Ac4N2O2BrCl [C222, no. 21]
functional: r2SCAN+D3(BJ)-ATM
remark: doubtful: it includes the strain energy of another functional's geometry
ΔH_mix relative to Ac2NOBr (I-4m2) and Ac2NOCl (I-4m2): 1.387 meV atom⁻¹